With GFN1-xTB (tight binding), we obtain for SnSi5C3Ge3 (P3m1) an average DOS within approximately ±0.4 eV of the Fermi level of 0.113 states/eV per atom, a Hill shear modulus of 41.50 GPa, an E_VRH of 109.6 GPa, an elastic stiffness c11 of 161.1 GPa, an elastic stiffness c12 of 59.12 GPa and an elastic stiffness c13 of 67.85 GPa.
Calculations on Mg2TiSn3O10 (Cm) (+0.75% biaxial strain in the (001) plane) with MACE-MPA-0 (machine-learned potential) yield a volume of 13.1 Å³ per atom.